| Crystal | Symmetry | Case | Functional | Remark | Result |
|---|---|---|---|---|---|
| Pb₃CdSe₂Te₂ | R-3m | biaxially strained by +0.75% in the (11-20) plane | PET-MAD-S 1.6 (machine-learned potential) | - | strain energy Es 0.616 meV atom⁻¹; half-trace of the in-plane stress tensor (compression negative) 0.421 GPa |
| MgPd4Ag4 | I4/mmm | +3% biaxial strain in the (110) plane, other dimensions held | EAM (force field) | - | strain energy Es 19.49 meV atom⁻¹; half-trace of the in-plane stress tensor (compression negative) 5.821 GPa |
| CoPtSi | P4/nmm | -0.75% uniaxial strain along [001] | PET-OMat-S (machine-learned potential) | - | strain energy Es 0.516 meV atom⁻¹; longitudinal stress in uniaxial tension (+) or compression (−) -1.743 GPa |
| YZnAl | P6₃/mmc | biaxially strained by -2.4% in the (0001) plane | SevenNet-0 (machine-learned potential) | - | strain energy Es 8.861 meV atom⁻¹; half-trace of the in-plane stress tensor (compression negative) -2.778 GPa |
| PdNiIn₂Bi | P3m1 | (10-10) in-plane biaxial strain of +2.25%, no out-of-plane cell relaxation | r2SCAN | doubtful | strain energy Es 10.45 meV atom⁻¹ |
| ordered W₀.₅Mo₀.₅O₃ | R3m | biaxially strained by -1% in the (0001) plane | r2SCAN | - | strain energy Es 2.352 meV atom⁻¹; half-trace of the in-plane stress tensor (compression negative) -2.450 GPa |
| NiPt | P2/m | +2% uniaxial strain parallel to [001] | MEAM (force field) | - | strain energy Es 3.196 meV atom⁻¹; longitudinal stress in uniaxial tension (+) or compression (−) 3.889 GPa |
| In₆S₇ (hexaindium heptasulfide) | P2₁/m | -1.6% uniaxial strain parallel to [010] | PBEsol | - | strain energy Es 1.407 meV atom⁻¹; longitudinal stress in uniaxial tension (+) or compression (−) -1.232 GPa |
| La₂AsN | P4/mmm | uniaxial [110] strain of +2.4%, laterally clamped | r2SCAN+D3(BJ) | - | strain energy Es 7.418 meV atom⁻¹; longitudinal stress in uniaxial tension (+) or compression (−) 3.965 GPa |
| Cd2Be4Se3Te3 | P3m1 | +0.8% biaxial strain in the (0001) plane | PET-OMAD-S (machine-learned potential) | - | strain energy Es 0.969 meV atom⁻¹; half-trace of the in-plane stress tensor (compression negative) 0.821 GPa |
| Ag₃AsO₄ (trisilver arsenate) | R3c | uniaxial [11-20] strain of +1%, laterally clamped | r2SCAN | - | strain energy Es 0.232 meV atom⁻¹; longitudinal stress in uniaxial tension (+) or compression (−) 0.881 GPa |
| Pb₇S₃SeTe₃ | R3m | (10-10) in-plane biaxial strain of -4.5%, no out-of-plane cell relaxation | PBEsol | - | strain energy Es 50.80 meV atom⁻¹; half-trace of the in-plane stress tensor (compression negative) -6.818 GPa |